According to PBE, MgCo₆Ge₆ (P6/mmm) has an enthalpy of formation of -0.2 eV per atom.